DFT results

Task: estimate the r²SCAN result for an O atom (bonded to 1 In and 2 Ga; 2.84 Å from the defect) at interstitial H (charge -1; as H on metal; nearest metals Ga at 1.8 Å, In at 2.0 Å, Ga at 2.8 Å, Ga at 3.0 Å and Ga at 3.2 Å) in amorphous In-Ga-Zn-O (In:Ga:Zn = 2:3:1) (remark: such values missed their lab check; a learned potential made the glass; usually not the lowest form at this charge).
Answer: quadrupole coupling C_Q of ¹⁷O 4.64 MHz and field-gradient asymmetry η 0.29

Q: What does r²SCAN+rVV10//rev-vdW-DF2 give for the reaction Ru(Me-amd)* + O* → Ru* + CH3NC(CH3)(O)NCH3* on Ru(0001) (Me-amd: N,N'-dimethylacetamidinate) (remark: the same calculation in rev-vdW-DF2 missed its lab check; the saddle is only one stage's, and another may be higher; DFT didn't follow the whole path)?
A: The activation barrier from the separately adsorbed reactants is 2.61 eV.

Q: What does r²SCAN+rVV10 on rescaled rev-vdW-DF2 geometries give for a substitutional Ag impurity at a lattice site 4.5 Å beneath the (111) surface of Pd (remark: the same calculation in rev-vdW-DF2 missed its lab check on pure metals)?
A: The substitution energy (Ag taken from solid Ag, Pd returned to solid Pd) is -0.07 eV.

Q: What does HSE06 on r²SCAN geometries give for an O atom (bonded to 2 In and 2 Zn; 2.78 Å from the defect) at interstitial H (charge -1; as H on metal; nearest metals In at 2.1 Å, In at 2.1 Å, Zn at 2.7 Å, Ga at 2.7 Å and In at 2.7 Å) in a-InGaZnO4 (remark: such values missed their lab check; a learned potential made the glass; usually not the lowest form at this charge; the sign means little, as η is near 1)?
A: The quadrupole coupling C_Q of ¹⁷O is 1.55 MHz.

Q: What does r²SCAN+rVV10 give for Y-doped wurtzite Ga0.75Sc0.25N with Y on 12.5% of cation sites (stress-free, Ga30Sc12Y6N48 SQS supercell, one configuration) (remark: not checked against measurements)?
A: The static permittivity perpendicular to c (at fixed strain) is 11.16 and the static permittivity along c (at fixed strain) is 15.09.

Q: What does collision-limit rate theory on CCSD(T)//ωB97X-D3(BJ) give for the gas-phase ligand exchange Al(CH3CH(CH3)O)(CH3)2 + AlH3 → AlH(CH3)2 + AlH2(CH3CH(CH3)O) (remark: not checked against measurements; no saddle was found, and the real rate may be far lower; the pair may be trapped as a complex)?
A: The log10 of an upper bound on the rate constant in cm³ molecule⁻¹ s⁻¹ (100 °C, high-pressure limit) is -9.5, the log10 of an upper bound on the rate constant in cm³ molecule⁻¹ s⁻¹ (200 °C, high-pressure limit) is -9.4, the log10 of an upper bound on the rate constant in cm³ molecule⁻¹ s⁻¹ (300 °C, high-pressure limit) is -9.4 and the log10 of an upper bound on the rate constant in cm³ molecule⁻¹ s⁻¹ (400 °C, high-pressure limit) is -9.3.

Task: estimate the r²SCAN on HSE06 geometries result for antisite silicon on the carbon sublattice (Si_C) in 4H-SiC in P6_3mc, No. 186 (4H polytype, charge +1, spin 1/2, on the quasi-cubic site of C, about C1 symmetry, nucleus: Si with 3 C at 1.85 to 1.88 Å and 1 Si at 2.20 Å, 2.2 Å from the atom with the most spin) (remark: the isotropic part lacks core polarization).
Answer: isotropic ²⁹Si hyperfine coupling a -5.37 MHz and axial ²⁹Si hyperfine coupling b (A∥ = a + 2b) -12.5 MHz

Q: What does GGA-PBEsol give for tetragonal P42/nmc Hf0.5Zr0.5O2 with La substituting 6.25% of the cation sites and charge-compensating vacancies on 1.56% of the O sites (ε_xx = ε_yy = -3% referred to the polar phase's (001) plane, this phase's own lowest-energy orientation, one SQS realization, Hf15Zr15La2O63) (remark: the same calculation in r2SCAN+rVV10 missed its lab check; the tetragonal cell is distorted, and is tetragonal only on average; functionals disagree widely)?
A: The mean static permittivity (at fixed strain) is 55.3, the static permittivity normal to the film (at fixed strain, with its fourfold axis along the film's normal) is 22.9, the lowest principal static permittivity (at fixed strain) is 21.9, the middle principal static permittivity (at fixed strain) is 41.9 and the highest principal static permittivity (at fixed strain) is 102.1.

Task: estimate the r²SCAN result for substitutional N at the O site in a-InGaZnO with In:Ga:Zn = 1:1:4 (site-averaged) (remark: a learned potential made the glass; not checked against measurements, and a related check on crystals missed).
Answer: transition level above valence band (+1/-1) 0.59 eV

Q: What does optB88-vdW//rev-vdW-DF2 give for the dissociation of adsorbed CH2NH2 into adsorbed CH2 and NH2 on Si-terminated ZrSi2(021) (lattice parameters c < a < b) (remark: not checked against measurements)?
A: The reaction energy (each species adsorbed separately) is -0.85 eV.

Q: What does PBEsol + Kubo-Greenwood give for amorphous Re2Al (a-Re2Al) (melt-quenched, static structure) (remark: the same calculation in r2SCAN missed its lab check on glasses; not fully relaxed; a learned potential made the glass)?
A: The residual resistivity is 160 μΩ cm.

Task: estimate the r²SCAN+rVV10 result for perovskite-type SrTiO3 in which barium replaces 3 of the strontium atoms in 4 formula units (lowest arrangement found, (110) film clamped to the lattice of SrRuO3, space group Pmm2) (remark: not checked against measurements; for one orientation of the dopants).
Answer: share of O in the valence band edge 0.99, share of Ti in the conduction band edge 0.93 and share of O in the conduction band edge 0.05